| Formula | Space group | Method | Result |
|---|---|---|---|
| NbCuZnGa | Pmmm | DFT-r2SCAN | reflectance (450 nm) 43 %; reflectance (550 nm) 41 %; reflectance (633 nm) 40 %; reflectance (650 nm) 40 % |
| La2Rh4Sb3 | Cmce | DFT-r2SCAN | mean interband ε2 from 800 to 2500 nm 32 |
| CaAgGe | Imm2 | DFT-r2SCAN | states at the Fermi level 0.30 per eV per atom |
| Sc11Sb3O24 | P1 | DFT-r2SCAN | distance to the next valence band 0.01 eV |